First-principles data

When solid Al(NMe3)2Cl3 (crystalline molecular solid, Pnma symmetry, primitive-cell Z = 4) is calculated with r2SCAN-D4//rev-vdW-DF2 (remark: the same calculation in rev-vdW-DF2 missed its lab check on differences between like compounds), the energy of sublimation in the static-lattice approximation is 89.1 kJ/mol, the approximate solid-to-gas enthalpy change at 298 K (static energy change − 2RT) is 84.1 kJ/mol and the van der Waals (D4) contribution to the static-lattice sublimation energy is 53.4 kJ/mol.
When Pca2₁ HfO<sub>2</sub> with 3.12% Pb on cation sites, compensated by vacancies on 1.56% of O sites (fully relaxed, one Hf<sub>31</sub>PbO<sub>63</sub> special quasirandom structure (SQS), single-domain, x_1 along the long axis and x_3 along P, with P referenced to fluorite) is calculated with LDA (remark: not checked against measurements), the elastic stiffness constant C<sub>11</sub> is 408 GPa, the elastic stiffness constant C<sub>22</sub> is 385 GPa, the elastic stiffness constant C<sub>33</sub> is 380 GPa, the elastic stiffness constant C<sub>23</sub> is 128 GPa, the elastic stiffness constant C<sub>13</sub> is 125 GPa and the elastic stiffness constant C<sub>12</sub> is 158 GPa.
When gaseous CFI2⁻ (anion of: fluorodiiodomethyl radical) is calculated with ωB97M-V//ωB97X-D3(BJ), the spin degeneracy of the electronic ground state is 1.
When an O atom (bonded to 3 In; to 3 In and 1 Zn without the defect; 2.27 Å from the defect) at interstitial H (charge -1; as a hydroxyl; nearest metals In at 2.7 Å, In at 2.7 Å, In at 2.9 Å, In at 3.1 Å and Zn at 3.1 Å) in indium zinc oxide (amorphous, 1 In per 1 Zn) is calculated with LAK on r2SCAN geometries (remark: such values missed their lab check; a learned potential made the glass; it may ionize in a larger cell; metals trap two of the electrons, and in HSE06 such forms are almost never as stable as charge +1; includes a lasting rearrangement of the glass), the ¹⁷O quadrupolar coupling constant C_Q is 4.76 MHz.